Simulation summary

compound  symmetry  method  result
FeRh4Ge2  R-3m, no. 166  DFT (r2SCAN)  Fe 3d partial density of states at the Fermi level per eV per Fe atom 0.43; Rh 4d partial density of states at the Fermi level per eV per Rh atom 0.31; Ge 4s partial density of states at the Fermi level per eV per Ge atom 0.022; Ge 4p partial density of states at the Fermi level per eV per Ge atom 0.11
Nb2FeAu  P4/mmm, no. 123  DFT (r2SCAN)  Re(ε) at 633 nm -4.9; imaginary part of the relative permittivity at 633 nm 22